First-principles data

slab model of the antipolar orthorhombic Pbca HfO2 (100) surface (free-standing, 6 cation layers), indexed with a = 10.0 Å, b = 5.2 Å, c = 5.0 Å, coverage of 2 NH3 per 26 Å² on each surface by r²SCAN+rVV10 (remark: not checked against measurements) -> spacing between cation layers 1 and 2 (counted from the surface, mean of both faces) 2.285 Å, spacing between cation layers 2 and 3 (counted from the surface, mean of both faces) 2.688 Å, spacing between cation layers 3 and 4 (counted from the surface, mean of both faces) 2.298 Å